DFT results

Calculations on the Ca-Ru-Ga compound CaRu$_2$Ga$_3$ [P6/mmm] with optB88-vdW yield a mean atomic volume of 18.0 Å³/atom.
With TM, we obtain for Al$_4$N$_3$Sb [P3m1] (external pressure of 3 GPa) a mean atomic volume of 13.4 Å³/atom.
With DFT-HSE06, we obtain for BeHgZn2Te4 [P-4m2] a mean atomic volume of 28.7 Å³/atom.
With DFT-HSE06, we obtain for ZnPb$_3$SSe$_3$ [Amm2] a mean atomic volume of 28.2 Å³/atom.
Calculations on Zn$_4$SSe$_2$Te [Amm2] with PET-OMat-S+D3(BJ) (machine-learned potential) yield a mean atomic volume of 23.2 Å³/atom.
With DFT (LDA), we obtain for the rubidium lithium zinc fluoride RbLiZnF$_6$ [P312] (+1.5% uniaxial deformation along [0001]) a mean atomic volume of 13.8 Å³/atom.
With DFT (LDA), we obtain for the tungsten silicide W$_3$Si$_2$ [P4/mbm] a mean atomic volume of 14.0 Å³/atom.
Calculations on RbK3Na2P2 [P3m1] with r2SCAN+SOC yield a mean atomic volume of 31.2 Å³/atom.